Relaxed structures from a DFT study of interstitial O near the interface of amorphous HfO2 on amorphous InGa3Zn2O8

They can include metastable forms and reference structures, such as a clean host or a free molecule. Learned potentials proposed many of the starting structures, and made any amorphous part.

A periodic cell (Ga30Hf40In10O161Zn20, charge -1, net moment 1 μB), relaxed in HSE06:
261
Lattice="11 0 0 0 11 0 0 0 25.96" pbc="T T T"
O 6.274 8.344 0.021
Ga 0.884 4.827 0.13
O 2.266 1.222 0.308
Ga 1.797 9.338 0.606
O 4.504 5.745 0.733
O 4.64 10.928 0.661
O 0.458 8.098 0.84
In 9.626 2.239 0.91
O 10.292 5.837 0.903
O 3.44 8.456 0.905
Zn 4.786 1.891 1.015
O 7.648 9.871 1.411
O 1.828 5.477 1.641
O 7.21 5.793 1.698
Zn 7.193 0.761 1.812
Zn 7.093 7.895 1.773
In 9.75 9.775 1.796
O 0.977 10.425 1.907
Zn 5.682 4.572 2.078
Ga 4.552 9.756 2.092
Ga 1.674 1.204 2.197
O 6.26 2.644 2.159
O 0.654 2.786 2.246
Ga 0.501 6.743 2.232
O 3.359 2.075 2.396
In 3.466 6.759 2.42
O 9.054 7.711 2.365
O 9.292 0.813 2.457
O 9.064 3.657 2.512
Ga 8.941 5.563 2.485
Zn 2.651 3.857 2.654
O 5.204 8.057 2.888
O 5.798 0.008 3.121
O 1.715 7.843 3.101
O 4.231 4.935 3.38
O 3.286 10.218 3.352
O 10.639 5.685 3.49
Zn 7.623 2.922 3.556
Ga 0.115 3.9 3.694
Ga 1.478 9.633 3.723
Zn 4.174 0.969 3.834
O 10.327 9.594 3.953
O 1.215 0.69 4.12
O 8.24 5.968 4.288
In 10.118 0.744 4.456
O 1.859 4.173 4.485
In 9.079 7.891 4.483
Ga 6.822 10.554 4.548
Ga 5.445 7.811 4.72
O 7.121 8.782 4.718
O 3.437 6.853 4.908
O 8.096 0.846 5.004
O 10.272 2.885 4.985
O 6.682 3.499 5.098
Ga 3.382 5.004 5.136
O 3.732 1.869 5.41
Ga 7.25 5.148 5.546
O 1.625 9.258 5.577
O 5.912 6.374 5.718
O 5.92 0.165 6.029
In 1.915 1.181 6.053
Ga 2.766 7.991 6.148
Zn 5.103 2.917 6.18
O 4.587 8.65 6.336
O 9.755 7.862 6.442
O 10.823 0.283 6.572
Ga 10.478 3.372 6.742
Zn 0.032 9.289 6.694
Ga 7.482 1.08 6.782
O 4.044 4.508 6.815
Ga 4.756 10.331 7.137
O 1.062 2.61 7.307
O 10.558 5.107 7.276
O 7.96 5.165 7.275
Zn 5.688 7.187 7.412
O 3.034 10.921 7.408
O 6.345 2.301 7.581
O 9.116 2.309 7.556
Ga 9.141 6.582 7.612
O 2.046 7.412 7.733
O 8.314 10.745 7.838
Ga 9.931 0.629 8.199
O 7.421 7.625 8.23
Zn 0.93 5.865 8.28
O 5.774 10.347 8.649
In 7.719 3.583 8.677
O 0.422 9.769 8.677
Ga 4.216 4.651 8.755
O 4.554 6.632 8.883
Ga 7.463 9.383 8.875
Ga 2.21 10.295 8.93
Zn 1.784 2.641 9.015
Zn 5.481 1.536 9.189
O 3.779 2.864 9.153
O 10.209 6.861 9.205
O 6.027 4.617 9.541
Ga 2.858 7.359 9.464
O 2.378 5.443 9.602
O 3.461 9.141 9.628
O 1.962 0.76 9.964
O 9.915 0.972 10.031
Ga 10.737 8.663 10.026
O 7.194 2.038 10.094
O 8.967 9.278 10.146
In 6.327 6.614 10.201
O 8.88 4.137 10.444
O 6.448 8.8 10.497
O 1.338 7.8 10.616
Ga 9.564 5.846 10.677
Ga 4.895 9.876 10.672
O 4.832 0.7 10.773
O 1.129 3.13 10.751
Ga 8.325 0.923 11.021
Zn 0.497 0.439 11.135
In 3.313 1.984 11.21
O 8.151 6.822 11.176
Ga 1.845 4.781 11.412
Zn 7.247 3.461 11.562
O 3.536 4.005 11.7
O 10.988 5.315 11.686
Ga 7.97 8.778 11.696
O 5.086 6.666 11.871
O 0.114 9.598 11.864
In 10.289 3.141 12.044
O 7.721 10.665 12.212
O 4.57 9.39 12.398
O 8.365 2.092 12.504
Ga 4.717 5.054 12.539
Ga 1.144 8.027 12.505
O 10.984 1.286 12.806
O 2.121 6.312 12.834
O 2.8 0.936 12.917
O 6.219 4.108 12.961
Zn 5.704 8.048 13.206
O 1.274 3.705 13.325
O 10.599 7.399 13.402
O 7.614 8.212 13.378
Zn 10.396 10.423 13.473
Zn 3.477 10.223 13.627
O 9.707 4.21 13.802
Hf 0.261 5.518 13.87
Hf 7.419 0.793 14.101
Hf 1.554 1.921 14.115
O 2.116 8.616 14.06
O 4.313 5.245 14.383
Zn 8.916 7.426 14.563
O 5.729 2.023 14.716
Hf 3.181 6.922 14.73
O 8.948 10.693 14.737
Hf 5.765 4.018 15.042
O 4.916 7.942 14.978
O 0.565 10.854 15.062
O 8.458 2.136 15.337
O 6.138 10.616 15.274
O 1.66 5.669 15.371
O 3.005 2.427 15.497
O 3.315 10.577 15.519
O 7.352 5.059 15.561
O 10.081 5.956 15.604
O 0.349 2.271 15.729
Hf 9.156 4.082 15.813
Hf 9.945 0.876 16.116
Hf 4.609 0.989 16.128
Hf 1.576 9.47 16.147
O 7.944 7.893 16.183
Hf 6.154 8.866 16.46
O 2.676 7.676 16.612
O 10.984 8.136 16.705
O 5.419 3.966 17.018
Hf 1.822 3.032 17.145
O 10.961 4.156 17.074
Hf 0.679 6.232 17.085
O 10.096 10.408 17.502
O 5.95 1.217 17.615
O 5.467 7.205 17.563
O 8.446 4.31 17.699
Hf 6.846 5.649 17.805
Hf 9.124 8.514 17.765
O 3.504 1.911 17.875
O 9.509 1.865 17.88
O 4.928 9.736 17.92
O 7.477 9.705 17.923
O 2.178 10.09 17.872
O 2.169 4.882 18.017
O 1.046 1.791 18.491
Hf 3.64 8.133 18.467
O 8.221 6.87 18.699
Hf 5.277 2.862 18.8
Hf 10.055 3.679 18.908
O 10.738 5.819 18.91
O 1.628 7.585 19.042
Hf 10.037 0.443 19.258
Hf 2.679 0.518 19.292
Hf 6.397 10.956 19.251
O 6.083 4.788 19.41
O 10.094 8.478 19.578
O 3.813 6.501 19.688
O 6.912 2.123 19.792
Hf 1.754 5.684 19.933
O 4.631 0.958 19.966
O 3.269 9.473 20.1
O 0.761 10.817 20.128
O 8.342 10.836 20.144
O 8.836 4.544 20.244
O 0.721 3.943 20.29
O 9.88 2.109 20.443
O 4.19 3.494 20.413
Hf 9.433 6.516 20.461
Hf 0.884 8.836 20.595
O 2.375 1.671 21.008
O 6.133 9.77 20.957
Hf 4.707 5.364 21.193
Hf 7.563 3.314 21.277
O 0.364 6.831 21.307
O 8.058 7.709 21.355
Hf 0.575 2.303 21.504
O 2.619 5.646 21.759
Hf 4.354 9.092 21.885
Hf 8.134 9.665 21.864
Hf 4.168 2.035 21.979
O 6.606 4.954 21.967
O 10.224 9.559 21.993
O 5.269 7.213 22.067
O 2.265 8.477 22.153
O 6.18 2.196 22.467
O 9.108 5.674 22.462
O 4.184 10.985 22.508
O 8.619 2.847 22.933
O 4.226 4.032 22.869
O 0.593 0.854 23.02
Hf 7.231 6.691 22.959
O 0.379 3.424 23.125
Hf 1.603 6.828 23.092
O 7.244 8.704 23.538
O 8.595 10.845 23.548
O 3.14 1.766 23.835
Hf 9.64 4.364 23.894
Hf 10.588 10.339 23.916
O 0.324 8.308 24.034
O 4.248 9.001 24.055
Hf 7.06 2.148 24.355
O 3.08 6.375 24.41
O 6.022 0.309 24.495
O 0.291 5.795 24.471
O 5.79 5.948 24.478
Hf 3.937 10.988 24.566
Hf 1.167 2.042 24.653
O 8.489 6.443 24.72
Hf 4.096 4.465 24.758
O 1.962 10.331 25.042
O 8.1 3.783 25.174
Hf 7.406 9.974 25.21
Hf 4.619 7.47 25.317
O 10.7 0.849 25.445
O 5.386 2.979 25.37
O 2.304 3.805 25.405
Hf 10.158 7.362 25.367
O 9.431 9.31 25.541
O 10.74 3.43 25.581
Zn 7.191 5.376 25.787
O 7.931 1.151 25.951

A periodic cell (Ga30Hf40In10O161Zn20, charge -2), relaxed in HSE06:
261
Lattice="11 0 0 0 11 0 0 0 25.96" pbc="T T T"
O 6.284 8.382 0.049
O 2.12 1.409 0.462
O 4.409 5.847 0.628
Ga 1.794 9.359 0.573
O 4.7 0.035 0.659
Zn 4.025 1.954 0.668
Ga 0.816 4.369 0.691
O 0.559 8.017 0.751
O 3.498 8.55 0.879
In 8.924 2.67 1.034
O 10.422 5.71 0.951
In 9.841 10.487 1.175
O 7.751 10.053 1.324
Zn 6.634 0.749 1.46
O 1.939 5.505 1.819
O 7.147 5.651 1.84
Zn 7.195 8.128 1.774
O 0.945 10.442 1.896
Ga 4.483 9.78 2.062
Ga 1.638 1.373 2.237
O 6.914 2.585 2.168
Ga 0.62 6.81 2.22
O 0.852 3.173 2.299
O 8.995 7.645 2.318
O 9.592 1.135 2.423
In 3.585 6.754 2.407
O 3.445 2.168 2.512
Ga 8.906 5.731 2.592
Zn 6.008 4.274 2.686
O 9.262 3.891 2.765
Zn 2.743 3.916 2.899
O 5.245 8.125 2.886
O 5.765 0.001 3.12
O 1.833 7.929 3.058
O 3.253 10.294 3.313
O 4.359 4.953 3.494
O 10.711 5.97 3.603
Ga 1.48 9.659 3.676
Zn 4.177 0.964 3.845
Zn 8.027 2.74 3.829
Ga 0.104 4.142 3.793
O 1.277 0.881 4.075
O 10.482 9.656 4.209
In 10.222 0.782 4.42
O 8.304 6.075 4.408
In 9.217 7.963 4.414
Ga 6.909 10.649 4.463
O 1.877 4.283 4.682
Ga 5.567 7.925 4.7
O 7.233 8.882 4.651
O 6.637 3.651 4.902
O 3.456 6.925 4.924
O 8.175 0.974 4.956
O 10.287 2.978 5.016
Ga 3.434 5.118 5.233
O 3.83 1.835 5.467
Ga 7.249 5.229 5.563
O 1.767 9.429 5.574
O 5.924 6.47 5.715
O 6.063 0.198 6.009
In 1.974 1.227 6.06
Zn 5.178 2.97 6.137
Ga 2.826 8.097 6.135
O 4.66 8.743 6.314
O 9.806 7.897 6.436
Zn 0.024 9.387 6.452
O 10.911 0.382 6.557
Ga 7.588 1.098 6.803
Ga 10.533 3.385 6.782
O 4.16 4.55 6.854
Ga 4.828 10.431 7.096
O 1.139 2.668 7.322
O 10.567 5.123 7.328
O 7.968 5.191 7.281
O 3.113 0.004 7.446
Zn 5.691 7.269 7.41
O 6.425 2.353 7.528
O 9.173 2.306 7.581
Ga 9.172 6.62 7.578
O 2.105 7.471 7.716
O 8.416 10.739 7.801
Ga 10.043 0.584 8.228
Zn 0.967 5.939 8.243
O 7.446 7.659 8.212
O 5.846 10.424 8.618
In 7.772 3.608 8.677
O 0.421 9.878 8.669
Ga 4.267 4.676 8.773
Ga 7.5 9.417 8.845
O 4.593 6.668 8.887
Ga 2.241 10.338 8.918
Zn 1.828 2.671 9.036
Zn 5.517 1.572 9.156
O 3.83 2.885 9.165
O 10.231 6.915 9.194
Ga 2.895 7.399 9.454
O 6.065 4.633 9.571
O 2.409 5.481 9.589
O 3.495 9.183 9.621
O 1.999 0.789 9.984
Ga 10.754 8.709 9.983
O 9.949 1.004 10.052
O 7.224 2.054 10.067
O 8.979 9.324 10.128
In 6.357 6.643 10.187
O 8.899 4.165 10.445
O 6.46 8.827 10.467
O 1.363 7.848 10.585
Ga 9.59 5.877 10.652
Ga 4.923 9.909 10.672
O 4.886 0.731 10.765
O 1.136 3.166 10.751
Ga 8.343 0.938 11.009
Zn 0.533 0.451 11.15
In 3.364 2 11.214
O 8.179 6.856 11.153
Ga 1.856 4.819 11.394
Zn 7.254 3.475 11.555
O 3.54 4.025 11.694
O 10.996 5.341 11.676
Ga 7.98 8.803 11.67
O 0.108 9.607 11.845
O 5.11 6.678 11.859
In 10.299 3.144 12.024
O 7.721 10.681 12.193
O 4.596 9.419 12.393
O 8.37 2.101 12.49
Ga 4.738 5.067 12.522
Ga 1.138 8.037 12.478
O 10.997 1.293 12.817
O 2.113 6.319 12.806
O 2.816 0.944 12.905
O 6.208 4.086 12.962
Zn 5.713 8.061 13.195
O 1.269 3.717 13.336
O 7.621 8.229 13.347
O 10.601 7.415 13.395
Zn 10.377 10.418 13.455
Zn 3.471 10.216 13.62
O 9.695 4.204 13.778
Hf 0.237 5.522 13.858
O 2.124 8.616 14.021
Hf 7.406 0.782 14.089
Hf 1.577 1.942 14.102
O 4.282 5.239 14.356
Zn 8.921 7.463 14.545
O 5.723 1.997 14.7
Hf 3.161 6.915 14.703
O 8.918 10.671 14.724
O 4.897 7.931 14.947
Hf 5.69 3.984 15.047
O 0.504 10.765 15.05
O 8.471 2.117 15.32
O 6.12 10.595 15.268
O 1.628 5.682 15.355
O 3.04 2.46 15.476
O 3.279 10.588 15.503
O 7.275 5.032 15.562
O 10.035 5.949 15.583
O 0.411 2.157 15.747
Hf 9.093 4.09 15.785
Hf 9.93 0.832 16.113
Hf 4.589 0.974 16.12
O 7.911 7.887 16.141
Hf 1.549 9.435 16.133
Hf 6.115 8.834 16.45
O 2.675 7.665 16.582
O 10.957 8.1 16.687
O 5.366 3.886 17.017
O 10.911 4.1 17.015
Hf 1.8 2.982 17.143
Hf 0.639 6.194 17.083
O 5.429 7.141 17.535
O 10.026 10.364 17.502
O 5.913 1.167 17.62
O 8.399 4.242 17.674
Hf 9.078 8.466 17.745
Hf 6.792 5.577 17.811
O 2.1 10.102 17.842
O 3.454 1.849 17.863
O 9.475 1.807 17.883
O 7.42 9.641 17.927
O 4.878 9.672 17.906
O 2.12 4.822 18
Hf 3.611 8.048 18.449
O 0.993 1.789 18.518
O 8.173 6.8 18.659
Hf 5.228 2.798 18.828
Hf 10.024 3.608 18.887
O 10.681 5.727 18.875
O 1.578 7.487 18.964
Hf 6.342 10.9 19.249
Hf 9.993 0.393 19.266
Hf 2.617 0.476 19.299
O 6.014 4.723 19.404
O 10.048 8.372 19.528
O 3.76 6.436 19.685
O 6.862 2.059 19.817
Hf 1.697 5.605 19.926
O 4.569 0.903 19.952
O 3.202 9.399 20.046
O 0.716 10.742 20.101
O 8.297 10.761 20.12
O 8.772 4.458 20.205
O 0.643 3.888 20.321
O 4.121 3.429 20.429
Hf 9.383 6.418 20.438
O 9.814 2.043 20.482
Hf 0.847 8.75 20.545
O 6.083 9.691 20.93
O 2.292 1.629 21.026
Hf 4.635 5.299 21.221
O 0.313 6.741 21.25
Hf 7.534 3.248 21.314
O 8.002 7.585 21.317
Hf 0.496 2.253 21.569
O 2.554 5.549 21.741
Hf 4.296 8.994 21.836
Hf 8.094 9.538 21.795
O 10.211 9.411 21.881
Hf 4.066 2.008 22.014
O 6.528 4.858 21.975
O 5.232 7.135 22.014
O 2.209 8.381 22.093
O 4.073 10.923 22.441
O 6.077 2.148 22.451
O 9.014 5.54 22.452
O 4.135 3.99 22.929
O 0.534 0.758 23.029
O 8.469 2.824 23.049
Hf 7.208 6.577 22.97
Hf 1.513 6.724 23.086
O 0.264 3.3 23.221
O 8.604 10.684 23.434
O 7.204 8.593 23.491
Hf 10.597 10.144 23.803
O 3.057 1.68 23.897
O 4.317 8.929 23.945
Hf 9.597 4.337 23.998
O 0.291 8.193 23.988
O 0.137 5.724 24.312
O 3.06 6.415 24.34
O 5.987 0.263 24.409
Hf 6.864 2.171 24.369
O 5.782 5.941 24.47
Hf 3.88 10.858 24.466
Hf 1.051 1.878 24.764
Hf 3.93 4.535 24.817
O 8.474 6.303 24.773
O 2.024 10.158 24.927
Hf 7.41 9.932 25.078
O 7.983 3.76 25.34
Hf 4.631 7.469 25.31
O 10.688 0.476 25.444
O 5.219 2.982 25.431
Hf 10.201 7.216 25.396
O 9.38 9.156 25.417
O 2.171 3.843 25.454
O 10.59 3.207 25.725
O 7.895 1.118 25.802
Zn 7.042 5.415 25.92

A periodic cell (Ga30Hf40In10O161Zn20, charge -2), relaxed in HSE06:
261
Lattice="11 0 0 0 11 0 0 0 25.96" pbc="T T T"
O 6.304 8.326 0
Ga 0.85 4.851 0.139
O 2.452 1.367 0.222
Ga 1.791 9.334 0.534
O 4.489 5.74 0.719
O 4.599 10.888 0.677
O 0.455 8.096 0.836
Zn 4.557 1.898 0.949
In 9.628 2.219 0.911
O 10.264 5.84 0.915
O 3.432 8.443 0.907
O 7.603 9.915 1.386
Zn 7.067 0.793 1.734
O 1.808 5.472 1.655
O 7.188 5.775 1.7
Zn 7.074 7.905 1.764
In 9.715 9.8 1.776
O 1.077 10.452 1.869
Ga 1.735 1.242 1.975
Zn 5.637 4.553 2.027
O 6.203 2.633 2.108
Ga 4.541 9.743 2.121
O 0.666 2.787 2.229
Ga 0.497 6.758 2.239
O 9.012 7.723 2.338
O 9.298 0.811 2.449
In 3.449 6.758 2.406
O 3.354 2.061 2.513
O 9.062 3.652 2.516
Ga 8.925 5.561 2.469
Zn 2.63 3.843 2.697
O 5.213 8.033 2.874
O 5.788 0.009 3.132
O 1.708 7.848 3.111
O 4.215 4.937 3.378
Zn 7.559 2.942 3.49
O 10.624 5.691 3.486
O 3.343 10.131 3.464
Ga 0.098 3.899 3.677
Ga 1.496 9.664 3.711
Zn 4.146 0.923 3.889
O 10.318 9.583 3.904
O 1.213 0.647 4.143
O 8.236 5.969 4.281
In 10.134 0.745 4.423
O 1.836 4.191 4.513
In 9.073 7.894 4.46
Ga 6.834 10.55 4.532
Ga 5.431 7.805 4.712
O 7.112 8.774 4.714
O 3.443 6.86 4.912
O 8.12 0.812 5.017
O 10.279 2.88 4.979
O 6.678 3.49 5.082
Ga 3.375 5.014 5.136
O 3.736 1.827 5.478
Ga 7.245 5.143 5.53
O 1.591 9.238 5.58
O 5.911 6.371 5.715
O 5.936 0.146 6.031
In 1.893 1.149 6.053
Ga 2.757 8 6.143
Zn 5.102 2.918 6.174
O 4.584 8.643 6.346
O 9.733 7.861 6.434
O 10.803 0.271 6.594
Ga 10.484 3.366 6.73
Zn 0.013 9.286 6.698
Ga 7.483 1.069 6.773
O 4.047 4.511 6.816
Ga 4.752 10.332 7.127
O 1.056 2.595 7.311
O 10.556 5.101 7.274
O 7.953 5.16 7.265
Zn 5.679 7.188 7.405
O 3.022 10.889 7.413
O 6.348 2.295 7.576
O 9.117 2.314 7.557
Ga 9.139 6.572 7.598
O 2.055 7.399 7.736
O 8.299 10.751 7.867
Ga 9.919 0.638 8.204
O 7.409 7.618 8.241
Zn 0.933 5.86 8.271
In 7.719 3.577 8.666
O 0.426 9.745 8.688
O 5.755 10.338 8.656
Ga 4.22 4.645 8.751
O 4.556 6.623 8.888
Ga 7.454 9.38 8.881
Ga 2.208 10.275 8.937
Zn 1.788 2.629 9.011
Zn 5.481 1.525 9.182
O 3.782 2.86 9.157
O 10.202 6.852 9.198
O 6.032 4.609 9.546
Ga 2.857 7.347 9.469
O 2.375 5.434 9.605
O 3.452 9.126 9.658
O 1.965 0.75 9.964
O 9.913 0.969 10.037
Ga 10.735 8.648 10.027
O 7.195 2.029 10.089
In 6.329 6.613 10.195
O 8.969 9.266 10.154
O 8.88 4.13 10.439
O 6.45 8.801 10.506
O 1.328 7.782 10.623
O 1.132 3.119 10.75
Ga 9.563 5.839 10.672
Ga 4.895 9.876 10.674
O 4.835 0.702 10.778
Ga 8.323 0.92 11.025
Zn 0.497 0.432 11.133
In 3.309 1.981 11.21
O 8.15 6.813 11.18
Ga 1.842 4.771 11.413
Zn 7.236 3.457 11.546
O 3.537 4.002 11.706
O 10.986 5.309 11.684
Ga 7.973 8.771 11.703
O 5.087 6.669 11.869
O 0.119 9.596 11.874
In 10.281 3.141 12.043
O 7.729 10.66 12.219
O 4.584 9.401 12.407
O 8.354 2.093 12.504
Ga 4.715 5.058 12.54
Ga 1.142 8.024 12.509
O 10.973 1.284 12.799
O 2.123 6.31 12.838
O 2.787 0.931 12.914
O 6.223 4.116 12.951
Zn 5.706 8.047 13.211
O 1.272 3.701 13.317
O 10.599 7.393 13.403
O 7.619 8.203 13.384
Zn 10.398 10.425 13.477
Zn 3.479 10.226 13.63
O 9.706 4.211 13.801
Hf 0.263 5.515 13.871
Hf 7.416 0.79 14.105
Hf 1.538 1.915 14.115
O 2.117 8.617 14.062
O 4.324 5.248 14.386
Zn 8.912 7.407 14.576
O 5.722 2.025 14.71
Hf 3.183 6.921 14.736
O 8.953 10.696 14.741
Hf 5.787 4.023 15.036
O 4.915 7.945 14.98
O 0.577 10.879 15.068
O 8.443 2.133 15.342
O 6.141 10.618 15.278
O 1.662 5.666 15.374
O 2.98 2.416 15.496
O 3.324 10.576 15.521
O 7.373 5.06 15.552
O 10.088 5.952 15.606
O 0.303 2.311 15.701
Hf 9.179 4.069 15.822
Hf 9.942 0.884 16.122
Hf 4.609 0.997 16.133
O 7.942 7.893 16.192
Hf 1.579 9.475 16.15
Hf 6.152 8.869 16.474
O 2.673 7.678 16.611
O 10.984 8.143 16.699
O 5.425 3.963 17.003
Hf 1.817 3.042 17.142
O 10.968 4.164 17.088
Hf 0.688 6.241 17.095
O 10.101 10.414 17.503
O 5.95 1.218 17.616
O 5.466 7.207 17.561
O 8.451 4.316 17.695
Hf 6.854 5.657 17.799
Hf 9.127 8.522 17.774
O 3.508 1.925 17.872
O 9.505 1.873 17.883
O 4.931 9.738 17.929
O 7.479 9.71 17.93
O 2.194 10.085 17.868
O 2.175 4.889 18.012
O 1.044 1.769 18.448
Hf 3.631 8.142 18.48
O 8.218 6.877 18.703
Hf 5.28 2.871 18.799
Hf 10.057 3.685 18.921
O 10.732 5.827 18.907
O 1.622 7.588 19.034
Hf 2.682 0.523 19.293
Hf 10.052 0.451 19.262
Hf 6.403 10.966 19.268
O 6.084 4.796 19.394
O 10.093 8.486 19.577
O 3.804 6.502 19.683
O 6.913 2.128 19.796
Hf 1.751 5.69 19.938
O 4.63 0.963 19.966
O 3.268 9.477 20.108
O 0.778 10.816 20.108
O 8.355 10.848 20.144
O 8.833 4.546 20.246
O 0.726 3.941 20.27
O 9.9 2.112 20.449
O 4.189 3.506 20.4
Hf 9.43 6.52 20.468
Hf 0.883 8.847 20.613
O 2.363 1.69 20.987
O 6.141 9.803 20.979
Hf 4.7 5.375 21.197
Hf 7.555 3.322 21.292
O 0.359 6.83 21.296
O 8.074 7.73 21.356
Hf 0.574 2.323 21.543
O 2.608 5.655 21.76
Hf 4.359 9.119 21.911
Hf 8.175 9.685 21.876
Hf 4.157 2.043 21.977
O 6.603 4.97 21.956
O 5.272 7.229 22.047
O 10.27 9.594 21.977
O 2.256 8.478 22.164
O 4.141 0.004 22.531
O 6.168 2.206 22.465
O 9.096 5.683 22.461
O 8.604 2.853 22.939
O 4.232 4.056 22.852
Hf 7.223 6.712 22.955
O 0.589 0.894 23.053
O 0.363 3.477 23.121
Hf 1.574 6.83 23.102
O 7.247 8.723 23.523
O 8.636 10.826 23.562
O 3.107 1.809 23.777
Hf 9.624 4.373 23.902
Hf 10.666 10.334 23.948
O 0.217 8.257 23.979
O 4.302 9.03 24.056
Hf 6.999 2.18 24.377
O 3.074 6.434 24.396
O 5.985 0.338 24.53
O 0.261 5.808 24.493
O 5.771 5.974 24.459
Hf 3.806 0.01 24.605
Hf 1.214 2.081 24.712
Hf 4.078 4.516 24.741
O 8.461 6.457 24.717
O 1.911 10.126 24.868
O 8.06 3.811 25.165
Hf 7.394 10.004 25.186
O 2.269 3.914 25.333
Hf 4.617 7.513 25.316
O 5.332 3.007 25.369
Hf 10.117 7.373 25.384
O 10.783 0.833 25.519
O 10.718 3.436 25.589
O 9.441 9.338 25.571
Zn 7.157 5.403 25.783
O 7.946 1.177 25.923
